DFT results

AlRbSe2O8 (P-3m1, trigonal), pressurized to 12 GPa | B1WC | theoretical minimum vertical band gap 5.241 eV
Ga2SeS (P21/m) | HSE06+D3(BJ) | theoretical minimum vertical band gap 2.164 eV | hole eff. mass (directional harmonic avg.) 0.405 m0